ZnMgSe2 in P-4m2, Ta replacing Zn (Ta_Zn), an ordered alloy
functional: r²SCAN+rVV10
QTAIM charge of the Ta atom with the defect in the +3 charge state: 1.94 e
QTAIM charge of the Ta atom with the defect in the +2 charge state: 1.75 e
QTAIM charge of the Ta atom with the defect in the +1 charge state: 1.51 e
QTAIM charge of the Ta atom with the defect in the 0 charge state: 1.20 e
QTAIM charge of the Ta atom with the defect in the -1 charge state: 1.31 e

rhombohedral perovskite LAO, interstitial Ta (Ta_i)
functional: r2SCAN meta-GGA
remark: this charge state isn't settled
QTAIM charge of the Ta atom with the defect in the +2 charge state: 1.74 e
QTAIM charge of the Ta atom with the defect in the +1 charge state: 1.44 e
QTAIM charge of the Ta atom with the defect in the 0 charge state: 1.18 e
QTAIM charge of the Ta atom with the defect in the -1 charge state: 0.99 e